Simulation summary

vapor-phase reaction of the amidinate Rh(Me-amd)(CO) with HBr yielding RhH(Me-amd)Br(CO), Me-amd: N,N'-dimethylacetamidinate
functional: ωB97X-D3(BJ)
Hirshfeld partial charge on Rh in the reaction product: 0.38 e

gas-phase oxidative addition of SiH$_{2}$Cl$_{2}$ to Rh(Me-amd)(CO), giving Rh(Me-amd)(SiH$_{2}$Cl)Cl(CO), Me-amd: N,N'-dimethylacetamidinate
functional: ωB97X-D3(BJ)
Hirshfeld partial charge on Rh in the reaction product: 0.33 e